Calculated properties

Task: estimate the PBE+U result for RbTl2CoO3 [Pmmn].
Answer: heat of formation -1.15 eV atom⁻¹

Q: What does HSE06@PBE give for ZrHf3O8 [C222] (+2% biaxial strain in the (010) plane)?
A: The theoretical VBM–CBM gap is 5.93 eV.

Q: What does PET-OMat-S (machine-learned potential) give for the ruthenium platinum nickel germanide RuPtNi2Ge4 [Pm] (+1.5% biaxial strain in the (010) plane)?
A: The mean atomic volume is 14.9 A^3/atom.

Task: estimate the GGA-PBE result for the rubidium palladium selenide Rb2Pd3Se4 [Fddd].
Answer: hole eff. mass (directional harmonic avg.) 1.750 m_0

Q: What does HSE06@PBE give for the gallium aluminum nitride GaAlN2 [Cm] (-1.2% biaxial strain in the (001) plane)?
A: The theoretical minimum direct energy gap is 4.107 eV.

Task: estimate the GGA-PBEsol result for Ca2Br3Cl [Pm] (+2.4% uniaxial strain along [001]).
Answer: energy relative to the unstrained structure 0.851 meV atom⁻¹ and uniaxial stress (+ tensile, − compressive) 0.404 GPa

Task: estimate the GGA-PBEsol result for the hafnium ruthenium nitride HfRuN2 [P-6m2].
Answer: crystallographic density D_x 11.93 g cm⁻³, average nearest-neighbour interatomic distance 2.199 angstrom, lattice parameter along the a axis 3.096 angstrom, c 5.157 angstrom and ⟨d_NN⟩ (Ru site, 6-fold coordination) 2.193 angstrom

Q: What does GGA-PBEsol give for the aluminum indium gallium oxide Al2InGaO6 [R3] (at 4 GPa)?
A: The theoretical VBM–CBM gap is 3.29 eV.

Task: estimate the r2SCAN+rVV10 result for AlBSb2 [P-3m1].
Answer: DOS near E_F (about ±0.2 eV) 0.366 states/eV per atom

Task: estimate the GFN1-xTB (tight binding) result for GeSi2N4 [Pm] (-1.5% biaxial strain in the (010) plane).
Answer: mean atomic volume 11.6 A^3/atom

Task: estimate the rigid-ion Morse (force field) result for the barium zirconium titanium oxide Ba2ZrTiO6 [Pmm2] (-3% biaxial strain in the (001) plane) (remark: doubtful).
Answer: energy relative to the unstrained structure 30.24 meV atom⁻¹ and average in-plane normal stress (+ tensile, − compressive) -12.47 GPa

Task: estimate the GGA-PBEsol result for thiospinel CuIr2S4 (-4.5% biaxial strain in the (001) plane, other dimensions held) (remark: doubtful).
Answer: DOS near E_F (about ±0.4 eV) 0.443 states/eV per atom